DFT results

* CoC4N2H8O4 [C2/m], neutral point defect V_{C} (3-fold site), pure-element reservoirs, 38-atom supercell: rVV10 defect formation energy 4.9 eV
* TiWO3 (titanium tungsten oxide) [C2/m]: GGA-PBEsol density of states within about 0.2 eV of the Fermi level 0.497 states/eV per atom
* Ba4Se3Te [Im-3m]: DFT-LDA hole mass (harmonic mean over directions) 0.244 m_e
* Se2TeZn3 [P63mc], (10-10) slab, 7.1 Å thin film: GGA-PBEsol electron affinity 3.8 eV
* MnFe3B4 (manganese iron boride) [Pmm2], point defect Cu_{Fe} (site 3 of 3), 1 in every 12 substituted: GGA-PBEsol substitution energy 1.6 eV
* AsGaIn2P2 [P-3m1], (11-20) slab, 9.5 Å thin film: AM05 (remark: doubtful: it includes the strain energy of another functional's geometry) surface energy 0.5 J/m2
* Ni6Fe4CoPt intermetallic [P1]: GGA-PBEsol net moment 1.4 μB/atom
* SnPt3Se8 (tin platinum selenide) [P-3m1], point defect P_{Se} (site 1 of 4), 1 in every 32 substituted: r²SCAN+D3(BJ) lattice constant a 3.751 Å, lattice constant c 21.70 Å, mean distance from the doped site to its 3 nearest neighbours 2.401 Å, change in volume per atom -1.188 %